Calculated properties

With PBEsol, we obtain for NbSiC2 [R3m] (+4.5% [1-100]/[11-20] shear strain) an electronic DOS in a window of about ±0.2 eV centered on the Fermi energy of 0.465 states/eV per atom and a mean magnitude of the group velocity on the Fermi surface of 3.366 10⁵ m/s.
With PW91, we obtain for AlNi [P213] (in the unit cell of PtAl) an electronic DOS in a window of about ±0.2 eV centered on the Fermi energy of 0.388 states/eV per atom.
With PBE, we obtain for InTe [Fm-3m] an electronic DOS in a window of about ±0.2 eV centered on the Fermi energy of 0.496 states/eV per atom, a mean magnitude of the group velocity on the Fermi surface of 9.352 10⁵ m/s, a polarization-averaged intraband plasma energy of 6.520 eV and a bulk resistivity × MFP, directional mean of 12.12 10⁻¹⁶ Ω m².
With PW91, we obtain for ScNbSi2 [Pmc21] (-1.5% biaxial strain in the (001) plane, other dimensions held) an electronic DOS in a window of about ±0.2 eV centered on the Fermi energy of 0.257 states/eV per atom.
With LDA (VWN), we obtain for CrMo2WN4 [P3m1] (-1% biaxial strain parallel to (0001)) (remark: doubtful) an electronic DOS in a window of about ±0.2 eV centered on the Fermi energy of 0.487 states/eV per atom.
With PBE, we obtain for Ce3GaBr3 [Pm-3m] an electronic DOS in a window of about ±0.2 eV centered on the Fermi energy of 3.784 states/eV per atom, a degree of spin polarisation around EF of 91.42 % and a largest local magnetic moment (spin contribution) of 0.986 Bohr magnetons.
With rSCAN, we obtain for Ni2NCl [P3m1] an electronic DOS in a window of about ±0.2 eV centered on the Fermi energy of 0.740 states/eV per atom and a mean magnitude of the group velocity on the Fermi surface of 2.655 10⁵ m/s.
With rVV10, we obtain for SnLuPBr [R3m] (uniaxial ε_[0001] = +1.5%, ε⊥ = 0) an electronic DOS in a window of about ±0.2 eV centered on the Fermi energy of 0.608 states/eV per atom, a mean magnitude of the group velocity on the Fermi surface of 2.326 10⁵ m/s, a ΔE vs. the undeformed cell of 0.705 meV per atom and a tension-positive uniaxial stress of 0.489 GPa.
Calculations on AgSn2 [P6/mmm] (at 4 GPa) with AM05 yield an electronic DOS in a window of about ±0.2 eV centered on the Fermi energy of 0.407 states/eV per atom.
With rev-vdW-DF2, we obtain for Hf3TiCN3 [P4mm] an electronic DOS in a window of about ±0.2 eV centered on the Fermi energy of 0.313 states/eV per atom.
Calculations on In2AuSb2 [P-1] (+1.5% biaxial strain parallel to (001)) with PBEsol yield an electronic DOS in a window of about ±0.2 eV centered on the Fermi energy of 0.394 states/eV per atom, a ΔE vs. the undeformed cell of 4.138 meV per atom and an average in-plane normal stress (+ tensile, − compressive) of 1.599 GPa.
Calculations on VCr3Si4 [R3] (+2.4% biaxial strain in the (0001) plane, other dimensions held) with PBEsol yield an electronic DOS in a window of about ±0.2 eV centered on the Fermi energy of 0.960 states/eV per atom, a ΔE vs. the undeformed cell of 20.50 meV per atom and an average in-plane normal stress (+ tensile, − compressive) of 10.66 GPa.
With SCAN, we obtain for Ge5Si2C [P3m1] an electronic DOS in a window of about ±0.2 eV centered on the Fermi energy of 0.070 states/eV per atom.
With PBE, we obtain for Pd3MoSi4 [Pm] (at p = 8 GPa) an electronic DOS in a window of about ±0.2 eV centered on the Fermi energy of 0.409 states/eV per atom.
Calculations on PtLu2Li [Fm-3m] with rSCAN yield an electronic DOS in a window of about ±0.2 eV centered on the Fermi energy of 0.685 states/eV per atom and a mean magnitude of the group velocity on the Fermi surface of 3.320 10⁵ m/s.
Calculations on WHf4C5 [R-3m] (uniaxial ε_[0001] = +2.4%, ε⊥ = 0) with PBE yield an electronic DOS in a window of about ±0.2 eV centered on the Fermi energy of 0.188 states/eV per atom, a ΔE vs. the undeformed cell of 11.00 meV per atom and a tension-positive uniaxial stress of 12.29 GPa.
Calculations on fluorite-type TiH2 (-1.5% biaxial strain parallel to (110)) with PBE yield an electronic DOS in a window of about ±0.2 eV centered on the Fermi energy of 0.500 states/eV per atom, a mean magnitude of the group velocity on the Fermi surface of 1.967 10⁵ m/s, a ΔE vs. the undeformed cell of -0.612 meV per atom and an average in-plane normal stress (+ tensile, − compressive) of -0.533 GPa.
With PBE, we obtain for Mo2NbTaP4 [Amm2] (-1.5% biaxial strain parallel to (001)) an electronic DOS in a window of about ±0.2 eV centered on the Fermi energy of 0.463 states/eV per atom, a ΔE vs. the undeformed cell of 9.159 meV per atom and an average in-plane normal stress (+ tensile, − compressive) of -6.308 GPa.
Calculations on NbTa2ZrN4 [Cmmm] (at p = 4.5 GPa) with WC yield an electronic DOS in a window of about ±0.2 eV centered on the Fermi energy of 0.379 states/eV per atom.
Calculations on ordered Hf0.75Zr0.25 [Pmm2] (+2.4% biaxial strain parallel to (010)) with WC yield an electronic DOS in a window of about ±0.2 eV centered on the Fermi energy of 0.809 states/eV per atom and a mean magnitude of the group velocity on the Fermi surface of 3.432 10⁵ m/s.
Calculations on PdPtTi2Si4 [Pm] with r²SCAN yield an electronic DOS in a window of about ±0.2 eV centered on the Fermi energy of 0.380 states/eV per atom.
With PBE, we obtain for NiHfGeSi [Pm] an electronic DOS in a window of about ±0.2 eV centered on the Fermi energy of 0.521 states/eV per atom.
When Pd3Fe (Cu3Au type, Pm-3m) is measured, the ordered moment is 2.7 μB (for Fe). Calculations on Pd3Fe [Pmmm] with SCAN yield an electronic DOS in a window of about ±0.2 eV centered on the Fermi energy of 0.593 states/eV per atom, a mean magnitude of the group velocity on the Fermi surface of 4.726 10⁵ m/s, a degree of spin polarisation around EF of -54.05 % and a largest local magnetic moment (spin contribution) of 3.381 Bohr magnetons.
Calculations on FeMn2CSn [P4/mmm] (uniaxially strained by +3% along [100]) with PBEsol yield an electronic DOS in a window of about ±0.2 eV centered on the Fermi energy of 0.919 states/eV per atom, a degree of spin polarisation around EF of -16.04 % and a largest local magnetic moment (spin contribution) of 1.517 Bohr magnetons.
With revPBE, we obtain for Cu2SrSb2 [P-3m1] an electronic DOS in a window of about ±0.2 eV centered on the Fermi energy of 0.496 states/eV per atom.
With LDA+SOC, we obtain for 1T-TiSe2 (-2.4% biaxial strain parallel to (0001)) an electronic DOS in a window of about ±0.2 eV centered on the Fermi energy of 0.345 states/eV per atom and a mean magnitude of the group velocity on the Fermi surface of 4.617 10⁵ m/s.
Calculations on Sn2SSeTe2 [P3m1] with rev-vdW-DF2 yield an electronic DOS in a window of about ±0.2 eV centered on the Fermi energy of 0.558 states/eV per atom.
Calculations on B2 TiRu [Pm-3m] with PBE yield an electronic DOS in a window of about ±0.2 eV centered on the Fermi energy of 0.273 states/eV per atom, a mean magnitude of the group velocity on the Fermi surface of 6.339 10⁵ m/s, a polarization-averaged intraband plasma energy of 4.742 eV and a bulk resistivity × MFP, directional mean of 15.38 10⁻¹⁶ Ω m².
With LDA, we obtain for TiS2 [P-3m1] (+2.4% biaxial strain parallel to (0001)) (remark: doubtful) an electronic DOS in a window of about ±0.2 eV centered on the Fermi energy of 0.184 states/eV per atom.
Calculations on HAsTe3 [R-3] (at 2 GPa) with PBE+D3(BJ) yield an electronic DOS in a window of about ±0.2 eV centered on the Fermi energy of 0.444 states/eV per atom.
Calculations on ordered Ta0.5Nb0.5N [C2/m] with PBEsol yield an electronic DOS in a window of about ±0.2 eV centered on the Fermi energy of 0.323 states/eV per atom.
With PBEsol, we obtain for MgOsO3 [R-3] an electronic DOS in a window of about ±0.2 eV centered on the Fermi energy of 0.633 states/eV per atom.